With TASK, we obtain for V_O + 2 H near the a-HfO2/a-In3GaZn2O8 interface (0.5 Å into the amorphous In3GaZn2O8 from interface 1) (remark: one site in one model; the glass itself may hold the carrier; the passivant doesn't stay bonded at the defect; a nearby site is lower; a lower state of another sort isn't counted; includes a wider rearrangement of the stack; the same calculation in HSE06 missed its lab check) a (+4/+2) charge transition level above the VBM of amorphous In3GaZn2O8 of 0.58 eV.
Calculations on Al_In near the a-Al2O3/a-In3GaZn2O8 interface (0.1 Å into the amorphous Al2O3 from interface 1) with TASK (remark: one site in one model; one charge is only metastable; the glass itself may hold the carrier; the same calculation in HSE06 missed its lab check) yield a (+2/+1) charge transition level above the VBM of amorphous In3GaZn2O8 of -0.20 eV, a (+2/0) charge transition level above the VBM of amorphous In3GaZn2O8 of -0.23 eV and a (+1/0) charge transition level above the VBM of amorphous In3GaZn2O8 of -0.26 eV.